DFT results

Compound	Space group	System	Functional	Remark	Ionization potential (IP) [eV]
In<sub>2</sub>S<sub>3</sub>	Pbam, #55	sheet, 2 layers	LDA	-	6.39
In<sub>2</sub>Ga<sub>3</sub>P<sub>5</sub>	I-4m2, #119	(100)-oriented surface, 4.0 Å film	vdW-DF3-opt2	-	5.44
CdSnO<sub>3</sub>	R3c, #161	(11-20)-oriented surface, 5.5 Å film	PBEsol+D3	-	5.96
Sr<sub>4</sub>PbSe<sub>5</sub>	I4/m, #87	(100)-oriented surface, 9.8 Å film	HISS+SOC	-	4.73
ReTe2	-	neutral Te vacancy (site 3 of 4) in a sheet, 36-atom cell	HSE06	-	4.80
RuBiSb	P2<sub>1</sub>/c, #14	(010)-oriented surface, 6.8 Å film	r2SCAN+rVV10	-	4.64
K4MgCdSn2	P-6m2	(11-20) surface, 10.4 Å film	HSE12s	-	2.95
GaAl4P4As	Imm2	(010) surface, 9.7 Å film	mTASK	-	5.58
Tl2MnCl2Br4	I4/mmm	(101) surface, 22.8 Å film	PBEsol	-	6.39
FrLiPo	P4/nmm, #129	(100)-oriented surface, 15.4 Å film	HLE17	-	4.36
Pb<sub>3</sub>SSe<sub>2</sub>	P2<sub>1</sub>/m, #11	(010)-oriented surface, 8.5 Å film	r²SCAN	-	4.78
Sr<sub>2</sub>SiO<sub>4</sub>	Fddd, #70	(001)-oriented surface, 12.9 Å film	mTASK	-	5.65
RbO<sub>3</sub>	P2<sub>1</sub>/c, #14	(010)-oriented surface, 11.3 Å film	r²SCAN	-	4.23
GaAlN<sub>2</sub>	Pna2<sub>1</sub>, #33	(010)-oriented surface, 9.4 Å film	LAK	-	6.10
W<sub>2</sub>Se<sub>3</sub>Te	P2/m, #10	sheet, 1 layer	r2SCAN+D3(BJ)-ATM	doubtful	5.39
melilite-type Be<sub>2</sub>Y<sub>2</sub>SiO<sub>7</sub>	-	(100)-oriented surface, 7.3 Å film	r2SCAN+D3(BJ)	-	5.93